Crystal, Space group, Functional, Result, measured
Cu2InAlTe4, I-42m, r²SCAN+rVV10 shifted to the HSE06 gap, refractive index for 589 nm light polarised normal to the c axis 3.44; refractive index n in the crystallographic c direction at λ = 589 nm 3.53, -
C20H17O2P, Cc, r²SCAN+rVV10 shifted to the HSE06 gap, refractive index at 589 nm normal to the ab plane 1.72; real part of the refractive index for E ∥ b at 589 nm 1.82; refractive index n along [100] at λ = 589 nm 1.89, -
C8H6O5Pb, P21/c, r²SCAN+rVV10 shifted to the HSE06 gap, "real part of the refractive index for E ∥ b at 589 nm 1.75; RI at 589 nm (16° from the c axis) 1.93; n (λ = 589 nm, E at 35° to a) 2.12", -
Cs2K2NaReO6, C2/m, r²SCAN shifted to the HSE06 gap, real part of the refractive index for E ∥ b at 589 nm 2.02; refractive index at 589 nm nearly normal to the bc plane 2.03; RI at 589 nm (5° from the c axis) 2.08, -
CsNa2HgF6, C2/m, r²SCAN shifted to the HSE06 gap, "n (λ = 589 nm, E at 34° to a) 1.52; RI at 589 nm (17° from the c axis) 1.91; real part of the refractive index for E ∥ b at 589 nm 1.95", -
MgCoTi(PO4)3, R3c, r²SCAN+U shifted to the HSE06 gap, refractive index for 589 nm light polarised normal to the c axis 1.92; refractive index n in the crystallographic c direction at λ = 589 nm 1.89, -
Pb2TcBr8, C2/m, r²SCAN+rVV10 shifted to the HSE06 gap, refractive index at 589 nm nearly normal to the bc plane 2.41; real part of the refractive index for E ∥ b at 589 nm 2.59; RI at 589 nm (3° from the c axis) 3.21, -
trigonal Se, P3121, r²SCAN+rVV10 shifted to the HSE06 gap, refractive index for 589 nm light polarised normal to the c axis 3.75; refractive index n in the crystallographic c direction at λ = 589 nm 4.84, "refractive index = 2.79 (single crystal, at 1060 nm, in the basal plane, 293 K), refractive index = 3.41 (single crystal, at 10600 nm, along c, 298 K)"
Cs2RbCrOF5, Fmm2, r²SCAN+U shifted to the HSE06 gap, refractive index n along [100] at λ = 589 nm 1.57; real part of the refractive index for E ∥ b at 589 nm 1.56; refractive index n in the crystallographic c direction at λ = 589 nm 1.70, -
LiPaICl4, C2/m, r²SCAN+rVV10 shifted to the HSE06 gap, "real part of the refractive index for E ∥ b at 589 nm 1.81; RI at 589 nm (26° from the c axis) 1.87; n (λ = 589 nm, E at 37° to a) 1.94", -
Cs2Sn2Te2Se, C2/m, r²SCAN+rVV10 shifted to the HSE06 gap, "n (λ = 589 nm, E at 16° to a) 2.02; RI at 589 nm (49° from the c axis) 3.60; real part of the refractive index for E ∥ b at 589 nm 4.14", -
InGa2N3, Cmc21, r²SCAN shifted to the HSE06 gap, refractive index n along [100] at λ = 589 nm 2.56; real part of the refractive index for E ∥ b at 589 nm 2.56; refractive index n in the crystallographic c direction at λ = 589 nm 2.57, -
C6H5F, P4_32_12, r²SCAN+rVV10 shifted to the HSE06 gap, refractive index for 589 nm light polarised normal to the c axis 1.81; refractive index n in the crystallographic c direction at λ = 589 nm 1.68, -
Rb2In2As2O7, P-3m1, r²SCAN shifted to the HSE06 gap, refractive index for 589 nm light polarised normal to the c axis 1.73; refractive index n in the crystallographic c direction at λ = 589 nm 1.69, -
C11H16NO5P, P2_1, r²SCAN+rVV10 shifted to the HSE06 gap, "refractive index at 589 nm nearly normal to the ab plane 1.62; real part of the refractive index for E ∥ b at 589 nm 1.69; n (λ = 589 nm, E at 8° to a) 1.72", -
SrSnSe2, P21/m, r²SCAN+rVV10 shifted to the HSE06 gap, RI at 589 nm (6° from the c axis) 3.29; real part of the refractive index for E ∥ b at 589 nm 3.97; refractive index at 589 nm nearly normal to the bc plane 3.94, -